Calculated properties

4H-SiC, Fe atom occupying a Si lattice site (Fe_{Si}), 4H polytype, Si(h) site, q = +1, S = 3/2, ~C_3v
functional: DD-PBE0 on HSE06 geometries
remark: the ground state is unsure
integrated spin density summed over all C sites: -0.22 electrons
integrated spin density summed over all Fe sites: 3.01 electrons
integrated spin density summed over all Si sites: 0.21 electrons

alpha-quartz SiO2, O vacancy next to a C atom occupying a Si lattice site (V_{O}–C_{Si}), q = +1, S = 1/2, approximately C1 symmetry
functional: HSE06
remark: this charge is never the stable one
integrated spin density summed over all C sites: 0.02 electrons
integrated spin density summed over all O sites: 0.27 electrons
integrated spin density summed over all Si sites: 0.71 electrons